First-principles data

| crystal | system | theory | remark | result |
|---|---|---|---|---|
| amorphous InGaZnO₄ with a surface OH density of 6.9 nm⁻² | O atom (in a molecule with no bond to the surface; bonded to H and O; donating an H bond to O; one of 2 alike) of intact adsorbed H2O2, adsorbed at a surface density of 0.86 × 10¹⁴ per cm² | r²SCAN+rVV10 | one small patch, and a learned potential made the glass; the surface is metastable, as it has a lower form | O–H bond length 1.00 Å; bond length d(O-O) 1.46 Å; H···O distance of the donated hydrogen bond 1.69 Å; height h above the top non-H atom of the adsorbate-free slab -1.8 Å |
| hydroxylated monoclinic ZrO₂(001) surface (7.5 bridging OH/nm²) | surface O atom (bonded to H and 2 Zr, and to Zr of the adsorbate; level with the adsorbate-free surface's top heavy atom) beside the adsorbed product of the step O-H* + ZrCp(NMe2)3 → O-Zr(C5H5)(NMe2)2* + HNMe2, adsorbed at a surface density of 0.93 × 10¹⁴ per cm² | r²SCAN+rVV10 | the product may have lower forms | O–H bond length 0.96 Å; minimum O–Zr bond length 2.19 Å; longest O-Zr bond distance 2.34 Å; O(surface)-Zr(adsorbate) bond distance 2.22 Å |
| hydroxylated hexagonal (wurtzite) ZnO(10-10) with terminal OH at 3.0, bridging OH at 3.0 and H₂O at 3.0 per nm² | surface O atom (bonded to H and Zn, and to Hf of the adsorbate; donating an H bond to O; level with the adsorbate-free surface's top heavy atom) beside reacted Hf(NMe2)4 (turned into C8H25HfN4 (with H from the slab, on O)), adsorbed at a surface density of 0.75 × 10¹⁴ per cm² | r²SCAN+rVV10 | other products may be lower | O–H bond length 1.02 Å; O–Zn bond length 1.99 Å; O(surface)-Hf(adsorbate) bond distance 2.03 Å; H···O distance of the donated hydrogen bond 1.59 Å |
| hydroxyl-covered (0001) face of alpha-Al₂O₃ bearing 15.3 bridged OH groups per square nanometre | surface O atom (bonded to H and 2 Al, and to Al of the adsorbate; donating 2 H bonds to O; level with the adsorbate-free surface's top heavy atom; one of 2 alike) beside the adsorbed product of the step O-AlMeCl* + O3 → O-AlCl(OOOMe)* (earlier: AlMe2Cl monomer binds at O-H and loses Me as CH4), adsorbed at a surface density of 0.73 × 10¹⁴ per cm² | r²SCAN+rVV10 | the product may have lower forms | O–H bond length 0.99 Å; minimum O–Al bond length 1.91 Å; longest O-Al bond distance 2.03 Å; O(surface)-Al(adsorbate) bond distance 1.94 Å; closest H···O contact among donated hydrogen bonds 1.73 Å |
| hydroxyl-covered hexagonal La₂O₃(0001) bearing 10.0 OH groups per square nanometer | surface O atom (bonded to H and 3 La, and to Mo of the adsorbate; donating an H bond to Cl; 0.1 Å below the adsorbate-free surface's top heavy atom) beside intact adsorbed MoO2Cl2, adsorbed at a surface density of 0.83 × 10¹⁴ per cm² | r²SCAN+rVV10 | one of several forms of this termination; the surface is metastable, as it has a lower form; partly dissociated, with a bond stretched by over 18%; a bond of the surface opens | O–H bond length 0.97 Å; minimum O–La bond length 2.53 Å; longest O-La bond distance 3.05 Å; O(surface)-Mo(adsorbate) bond distance 2.43 Å; H···Cl distance of the donated hydrogen bond 2.40 Å |
| hydroxylated bixbyite Y2O3(111), with 3.1 bridging OH per nm² | surface O atom (bonded to H and 3 Y; donating an H bond to O; 0.6 Å below the adsorbate-free surface's top heavy atom) beside reacted EtOH (split into C2H5O (on Y) and H (on O)), coverage 0.52 per nm² | r²SCAN+rVV10 | other products may be lower | O–H bond length 0.97 Å; minimum O–Y bond length 2.31 Å; longest O-Y bond distance 2.49 Å; H···O distance of the donated hydrogen bond 2.17 Å |
| aminated m-HfO₂(001) with 3.8 bridging NH₂/nm² and 3.8 bridging OH/nm² | surface O atom (bonded to H and 2 Hf; accepting an H bond from O; 0.3 Å below the adsorbate-free surface's top heavy atom) beside reacted Cl2 (split into Cl (on Hf) and Cl (on N)), adsorbed at a surface density of 0.95 × 10¹⁴ per cm² | r²SCAN+rVV10 | the surface is metastable, as it has a lower form; other products may be lower | O–H bond length 0.97 Å; minimum O–Hf bond length 2.15 Å; longest O-Hf bond distance 2.16 Å; length of the hydrogen bond accepted from oxygen, measured between H and the acceptor 1.68 Å |
| bare 4H-polytype SiC(11-20) | O atom (bonded to H and C) of intact adsorbed acetic acid, adsorbed at a surface density of 0.93 × 10¹⁴ per cm² | r²SCAN+rVV10 | at best metastable, as a reacted form is lower | O–H bond length 0.96 Å; O–C bond length 1.45 Å; height h above the top non-H atom of the adsorbate-free slab 2.3 Å |
| α-cristobalite SiO2(101) with 4.9 single silanols per nm² | O atom (in Cl2HOV; bonded to H and V; donating an H bond to O) of the adsorbed product of the step O-VCl3* + H2O → O-VCl2(OH)* + HCl (earlier: VCl4 binds at O-H and loses Cl as HCl), coverage 0.61 per nm² | r²SCAN+rVV10 | the product may have lower forms | O–H bond length 0.99 Å; O–V bond length 1.72 Å; H···O distance of the donated hydrogen bond 1.81 Å; height h above the top non-H atom of the adsorbate-free slab 1.4 Å |
| p(2×2) asymmetric-dimer phase of clean Si₀.₅Ge₀.₅(100) | O atom (bonded to H and C, and to Si of the surface) of intact adsorbed iPrOH, adsorbed at a surface density of 0.82 × 10¹⁴ per cm² | r²SCAN+rVV10 | one random arrangement of the alloy | O–H bond length 0.98 Å; O–C bond length 1.51 Å; oxygen–silicon bond distance to the surface 1.89 Å; height h above the top non-H atom of the adsorbate-free slab 1.1 Å |